First-principles data

According to r2SCAN ΔSCF on r2SCAN+rVV10 geometries, a Cl atom (in Cl2HSi; bonded to Si) of reacted SiHCl3 (split into Cl2HSi (on Al) and Cl (on Al)) on clean (111) surface of aluminum (adsorbed at a surface density of 0.91 × 10¹⁴ per cm²) (remark: its lab check passed, but had no case like this; other products may be lower) has a binding energy of the Cl 2p3/2 photoemission line (zero at the Fermi level, calibrated using one measured line) of 199.32 eV. According to r2SCAN ΔSCF on r2SCAN+rVV10 geometries, a Cl atom (bonded to Al, and to Ga of the surface; one of 2 alike) of intact adsorbed AlCl3 on clean (101̄0) surface of GaN (adsorbed at a surface density of 1.01 × 10¹⁴ per cm²) (remark: its lab check passed, but had no case like this; at best metastable, as a reacted form is lower) has an E_B(Cl 2p3/2) (adsorbate-free surface E_vac = 0, calibrated to one experimental line) of 204.03 eV. According to r2SCAN ΔSCF on r2SCAN+rVV10 geometries, a Cl atom (in Cl3Nb; bonded to Nb; accepting an H bond from O; Cl-Nb 2.34 Å; one of 2 alike) of the adsorbed product of the step O-H* + O-NbCl4* → (O)2NbCl3* + HCl (earlier: NbCl5 binds at O-H and loses Cl as HCl) on a-SiO₂ functionalized with OH at 4.1 groups/nm² (adsorbed at a surface density of 0.69 × 10¹⁴ per cm²) (remark: its lab check passed, but had no case like this; one small patch, and a learned potential made the glass; the surface is metastable, as it has a lower form; the product may have lower forms) has an E_B(Cl 2p3/2) (adsorbate-free surface E_vac = 0, calibrated to one experimental line) of 205.30 eV.